LAK on r2SCAN geometries gives a Zn atom (bonded to 5 O; 3.02 Å from the defect) at an O vacancy (charge 0; the missing O was bonded to 3 In and 1 Zn; nearest metals Zn at 1.6 Å, In at 2.0 Å, In at 2.3 Å, In at 2.5 Å and Zn at 3.0 Å) in InGaZnO4 in the amorphous phase (remark: such values missed their lab check; a learned potential made the glass) an electric quadrupole interaction constant C_Q(⁶⁷Zn) of 19.8 MHz.